* V_O near the orthorhombic Hf0.5Zr0.5O2(100)/amorphous Al2O3 interface, d = 2.1 Å from interface 2 into the orthorhombic Hf0.5Zr0.5O2 layer, nearest neighbours 1 Hf, 2 Zr: DFT-HSE06 (remark: one site in one model; this method missed its lab check; includes rebonding) configuration coordinate displacement ΔQ for the 0/-2 transition 6.6 amu^½ Å
* Si-I, gallium-iron pair (Ga_Si–Fe_i), net magnetization 4 μB (q = +1), 3 μB (q = 0): DFT-HSE06 (remark: such values missed their lab check) PL FWHM (0 K, electron capture, initial charge +1) 0.10 eV
* amorphous mixed oxide of indium, gallium and zinc in the atomic proportions 3:1:1, In atom (bonded to 4 O; to 5 O without the defect; 2.50 Å from the defect) at an O vacancy holding one H (charge +1; as H on metal; the missing O was bonded to 2 In and 2 Zn; nearest metals Zn at 1.9 Å, Zn at 1.9 Å, In at 2.1 Å, In at 2.5 Å and Zn at 3.7 Å): LAK on r2SCAN geometries (remark: such values missed their lab check, which had only other elements; a learned potential made the glass) ¹¹⁵In NQCC (C_Q) 280 MHz
* the aqueous conversion of [Hf(C6H5O3)(OH)3(H2O)] (distorted octahedral, singlet, ligand bound by 1 carbonyl O and 1 phenolic O) to [Hf(C6H5O3)(OH)3] (trigonal bipyramidal, singlet, ligand bound by 1 carbonyl O and 1 phenolic O), balanced by liquid water; ligand, in any protonation state: maltolate: PBE0-D3(BJ)/SMD//B3LYP-D4 with no outer waters (remark: not checked against measurements) standard Gibbs free energy change at 25 °C 10.4 kJ/mol
* neighbouring Nb_W + C_S defect pair in a free-standing 2H-WS2 monolayer: rev-vdW-DF2 (remark: not checked against measurements) complex binding energy (neutral defects, positive means attraction) -0.05 eV
* near-interfacial O vacancy in the Al2O3/GaAs(001) heterostructure (As-terminated substrate), 2.2 Å into the amorphous Al2O3 from interface 1, the upper As-terminated (001) face of GaAs against Al2O3, at a site bonded to 4 Al, Fermi level at the VBM of GaAs, against O2 molecules: HISS (remark: one site in one model; includes a wider rearrangement of the stack; not converged with the cell's size; not checked against measurements) ΔH_f (q = 0) 6.34 eV
* ZrB2 (#191), AlB2-type, uniaxial tension along [2-1-10], other stress components relaxed: DFT-r2SCAN (remark: past the first instability in r2SCAN) volume change at 12.5% tensile strain 9.0 %, volume change at 15% tensile strain 10.8 %, volume change at 17.5% tensile strain 12.7 %, volume change at 20% tensile strain 14.5 %, volume change at 22.5% tensile strain 16.3 %, volume change at 25% tensile strain 18.1 %
* gas-phase dissociation CrO2Et2⁺ (rearranged) → Cr(O)Et2⁺ (rearranged) + O: ωB97M-V//ωB97X-D3(BJ) (remark: not checked against measurements; unsure, as CCSD(T) disagrees; the double hybrid and the other functionals disagree) energy of dissociation at 0 K 4.49 eV
* cleavage of Si2Cl6* into SiCl2SiCl3* and Cl* on the (100) face of Co/Si-terminated CoSi predosed with 2.6 acac per square nanometre, 1.56 nm² cell, acac: acetylacetonate: harmonic transition-state theory on r2SCAN+rVV10//rev-vdW-DF2 (remark: the same calculation in rev-vdW-DF2 missed its lab check on clean surfaces' barriers; getting through the layer probably has a higher barrier; the slab's lower magnetic state isn't used; may be too fast, as any rise to the separated fragments isn't counted) log10 of the forward rate coefficient in s⁻¹ at 200 °C 2.6, log10 of the forward rate coefficient in s⁻¹ at 300 °C 4.1, log10 of the forward rate coefficient in s⁻¹ at 400 °C 5.2, decadic logarithm of the reactive sticking coefficient at 300 °C in the absence of blocking by the layer -8.4
* lone iridium adatom at a B step on Ir(111) whose edge has zinc in every second site: transition-state theory on r2SCAN+rVV10 (remark: this method missed its lab check on barriers; the adatom is metastable, as it's lower once it enters or rearranges the surface; the added element's arrangement is assumed; the prefactor is assumed, and may be tenfold off) rate constant k(25 °C) per path for descent of the step by the exchange mechanism 16000 s⁻¹, rate constant k(100 °C) per path for descent of the step by the exchange mechanism 680000 s⁻¹, rate constant k(250 °C) per path for descent of the step by the exchange mechanism 5.1e+07 s⁻¹, rate constant k(400 °C) per path for descent of the step by the exchange mechanism 5.6e+08 s⁻¹
* 4H-SiC(11-20)/SiO2 interface structure, Si atom (bonded to 3 C at 1.84 to 1.87 Å and 1 O at 1.84 Å; 1.9 Å from the defect's centre; 2.3 Å into the 4H-SiC from the interface) at a C vacancy (charge +2; 2.2 Å into the 4H-SiC from the interface) in a stack: HSE06 ΔSCF (remark: atoms' shifts narrowly missed their lab check; one small model of the interface; atoms move off their sites; the frozen core made Si's shifts 12% too large in test molecules) Si 2p binding energy minus its average over interior sites of the 4H-SiC without the defect 1.87 eV
* InGaZnO4 (#10), fluorine-lithium pair (FO–LiZn), cation-ordered model, O sublattice site surrounded by 3 In + 1 Zn at 2.12 Å on average, spin moment 1 μB at charge +1 and 0 μB at charge 0, higher-energy local minimum at charge +1: HISS + one-dimensional multiphonon theory with HSE06 coupling (remark: other routes probably dominate; such values missed their lab check badly, and real capture can be far faster) direct non-radiative multiphonon capture cross-section for electrons at 300 K, defect initially in charge state +1 3.3e-24 cm²
* zinc-blende BN, sulfur-sulfur pair (SN–SN), charge 0, atom: S with 4 B at 1.73 to 1.79 Å, part of the defect: PBEsol ΔSCF on r2SCAN geometries (remark: such values missed their lab check, which had only other elements) S 2p core-level binding energy shift relative to substitutional S on the N site in charge state +1 -0.91 eV
* capacitor at V = 0 (film: wurtzite Al0.67Sc0.33N (0001), both electrodes: TiN (111) with Ti termination), 8 cation monolayers, minority cation in zigzag chains, rock-salt TiN adapted to the film's in-plane lattice, sharp single-domain model, top contact with its interfacial metal plane replaced by Ta, polarization pointing from the bottom interface toward the top: r2SCAN+rVV10 (remark: not checked against measurements; the electrode is strained by up to 5.6%) internal electric field along the film normal (positive along the polarization) 5.0 MV/cm
* Fe_In near the a-HfO2/a-In3GaZn2O8 interface, 0.7 Å into the amorphous In3GaZn2O8 from interface 2, at a site bonded to 6 O, Fermi level at the VBM of amorphous In3GaZn2O8, against bcc Fe and tetragonal In: HISS (remark: one site in one model; includes a wider rearrangement of the stack; a hybrid's energy for a metal is a doubtful reference; not checked against measurements) ΔH_f (q = +1) -1.24 eV
* reaction Hf(cyclo[CCHCHCHCH])CpCl* → HfCpCl* + cyclo[CCHCHCHCH]* on Hf/N-terminated HfN(100): optB88-vdW//rev-vdW-DF2 (remark: this method puts whole depositions too far uphill) energy of reaction with all species adsorbed separately 0.74 eV
* Ru (#194), ordered substitutional alloy with Rh occupying 1/16 of the Ru sites, Ru15Rh (P-6m2), uncharged cell: DFT-PBEsol mean a-axis lattice parameter in terms of the host cell 2.691 Å, mean cell parameter c, normalised to the host cell 4.250 Å
* N on O's site near the interface of Al2O3 on Al0.25Ga0.75N(0001), 4.7 Å into the amorphous Al2O3 from interface 1, the Ga face, (0001), of Al0.25Ga0.75N against Al2O3, at a site bonded to 3 Al: DFT-HSE06 (remark: one site in one model; this method missed its lab check) (0/-1) charge transition level above the VBM of Al0.25Ga0.75N 1.33 eV, distance below the Al0.25Ga0.75N CBM of the Fermi level at which charge states 0 and -1 have equal formation energy 2.38 eV, defect level (0/-1) above E_V of a-Al2O3 1.93 eV, trap level (0/-1) below E_C of a-Al2O3 3.51 eV
* amorphous mixed oxide of indium, gallium and zinc in the atomic proportions 5:1:6, In atom (with a share of the trapped electrons; neighbours O at 2.10, 2.14 and 2.30 Å; nearest metal Zn at 2.93 Å; 1.77 Å from the defect) at an O vacancy (charge 0; the missing O was bonded to 1 In and 3 Zn; nearest metals In at 1.8 Å, Zn at 1.9 Å, Zn at 2.1 Å, Zn at 2.7 Å and Zn at 3.7 Å): LAK ΔSCF on r2SCAN geometries (remark: not checked against measurements; a learned potential made the glass) In 3d core-level binding energy shift relative to the In average in the defect-free film -0.07 eV
* Zn2SnO4 (P4122) with 1.56% of the O atoms replaced by Cl (7.7×10²⁰ cm⁻³), periodic array of neutral dopants, site beside 3 Zn and 1 Sn, at the undoped r2SCAN lattice, site symmetry 1: DFT-r2SCAN (remark: not checked against measurements) average first-shell distance around chlorine 2.432 Å, shortest distance from Cl to an atom in its first coordination shell 2.367 Å, longest first-neighbour distance around the chlorine atom 2.480 Å, Cl off-centering distance 0.34 Å, ⟨d_NN⟩ of the replaced atom in the pure host 2.042 Å
* H transfer from adsorbed CH3CH(CH3)OH to the surface, leaving adsorbed CH3CH(CH2)OH, on Rh(111) already bearing 1.9 MeCp ligands per square nanometer, slab cell with a surface area of 1.57 nm²: harmonic transition-state theory on optB88-vdW//rev-vdW-DF2 (remark: the same calculation in rev-vdW-DF2 missed its lab check on clean surfaces' barriers; any barrier to entering the layer is left out; may be too fast, as any rise to the separated fragments isn't counted) decadic logarithm of the reactive sticking coefficient at 300 °C in the absence of blocking by the layer -3.3
* monoclinic Ga2O3, calcium-zinc pair (CaGa–ZnGa), charge -1, spin 1/2, on the Ga site with 4 O at a mean 1.84 Å and the Ga site with 6 O at a mean 2.00 Å, about C1 symmetry, nucleus: Zn with 4 O at 1.88 to 1.97 Å, part of the defect, 1.97 Å from the atom with the most spin: r2SCAN on HSE06 geometries quadrupole coupling constant of ⁶⁷Zn 27.2 MHz, net spin within the atom's Voronoi cell 0.017 electrons
* gallium zinc oxide (amorphous, 1 Ga per 1 Zn), Zn atom (bonded to 4 O; 2.38 Å from the defect) at an O vacancy holding two H (charge +2; as one H on metal and a hydroxyl; the missing O was bonded to 2 Ga and 1 Zn; nearest metals Ga at 1.8 Å, Zn at 2.2 Å, Ga at 2.9 Å, Zn at 3.1 Å and Ga at 3.2 Å): HSE06 on r2SCAN geometries (remark: such values missed their lab check; a learned potential made the glass) ⁶⁷Zn quadrupole coupling C_Q (eQV_zz/h) 17.6 MHz
* the transition state of the gas-phase protolysis NbF5 + CH3SH → Nb(CH3S)F4 + HF, singlet path: ωB97X-D3(BJ) length of the developing hydrogen–fluorine bond 1.15 Å, MBO(H···F) for the bond being formed 0.46
* AlN(0001), with three F for every four top Al atoms, surface Al atom (bonded to 3 N, and to C of the adsorbate; 1.8 Å below the adsorbate-free surface's top heavy atom; one of 2 alike) beside intact adsorbed SiMe3Cl, coverage 1.00 per nm²: HSE06 ΔSCF on r2SCAN+rVV10 geometries (remark: its lab check passed, but had no case like this; the slab has an unscreened polarization field; the slab's own field lowers the top's lines by roughly 0.55 eV against the substrate's; its calibration, in a metal, may not carry over; at best metastable, as a reacted form is lower; a bond of the surface opens) Al 2p3/2 core-level binding energy (CLBE, from the surface's pre-adsorption vacuum level, aligned to one measured peak) 80.77 eV
* Si0.5Ge0.5(100)-2×1 capped with one Cl per dimer atom, etch step Cl(g) → Cl (on the site's own Si), with the surface's Ge-Si parted (the first reaction of Cl• near the Si-Si back bond of (*Ge)(*Si)SiCl2; once the site has reacted with 1 Cl2), 1.22 nm² slab cell: HSE06-D3(BJ)//r2SCAN+rVV10 (remark: not checked against measurements; includes the strain of a crowded layer; one random arrangement of the alloy; without the halogen atom's spin-orbit coupling) adsorption energy of the unreacted molecule (negative = exothermic) -0.28 eV, ΔE from the separated reactants to the product -2.34 eV
* protolytic elimination of HF from SiF(OH)3 + H2O to form Si(OH)4 in the gas phase: ωB97X-D3(BJ) activation entropy ΔS‡ at 298 K and 1 bar for the singlet pathway from isolated reactants -171.5 J/(mol K), change in zero-point energy on going from the free reactants to the singlet transition state 8.6 kJ/mol
* gaseous Ga(CF3), name: (trifluoromethyl)gallium: binary-encounter-Bethe (BEB) theory on G0W0 levels//ωB97X-D3(BJ) (remark: not checked against measurements) position of the maximum in the electron ionisation cross-section 103 eV
* P on Ge's site with added H near the interface of pseudomorphic Si0.5Ge0.5 on Si(001), 3.5 angstroms inside the Si0.5Ge0.5 from interface 1: DFT-r2SCAN (remark: one site in one model; the passivant doesn't stay bonded at the defect; not checked against measurements) passivation energy referenced to molecular H2 (negative = exothermic, E_F at mid-gap of Si0.5Ge0.5) 0.91 eV
* GaN(0001), with three Cl for every four top Ga atoms, reaction Ga* + Cl* + iPrOH(g) → Ga(OiPr)* + HCl(g) at a top Ga atom (originally bonded to 3 N and 2 Cl), 1.05 nm² cell: HSE06-D3(BJ)//r2SCAN+rVV10 (remark: not checked against measurements; the polar slab has an unscreened field) ΔE of ligand uptake 0.50 eV
* ferroelectric o-phase (Pca21) HfO2 (001) layer between two grounded Mo (110) contacts, 8 cation planes thick, bcc Mo strained to fit the film, abrupt single-domain model, polarization counted from cubic fluorite, with 1/2 H added for each outermost cation at its top interface, polarized away from the top interface: TASK on r2SCAN+rVV10 geometries (remark: the same calculation in HSE06 missed its lab check) n-type Schottky barrier with polarisation pointing away from the interface 2.27 eV, electron Schottky barrier height with polarization pointing toward the interface 2.86 eV, E_F − E_V at the interface that the polarisation points away from 3.59 eV, depth of the valence-band maximum below the electrode Fermi level (P toward the interface) 3.00 eV
* α-quartz SiO2 (#154), interstitial chromium atom (Cr_i), optimal growth conditions for doping, Cr at 0 eV on a chemical-potential scale where the pure element is 0: r2SCAN with HSE06 band edges (remark: a lower state may be missing; the guest may have taken a host atom's site; not checked against measurements) formation energy E_f of the defect with charge -2 for a Fermi level at the top of the valence band 18.49 eV